r²SCAN gives an N dangling bond (backed by three Ga) with O in place of the N near the interface of Al2O3 on Al0.25Ga0.75N(0001) (1.2 Å from the Al$_{2}$O$_{3}$/N-face Al$_{0.25}$Ga$_{0.75}$N(000$\bar{1}$) interface (interface 2), on the Al$_{0.25}$Ga$_{0.75}$N side) (remark: one site in one model; not checked against measurements) a passivation reaction energy (negative if exothermic) exchanging atoms with O2 molecules and N2 molecules (Fermi level at mid-gap of Al0.25Ga0.75N) of -3.90 eV.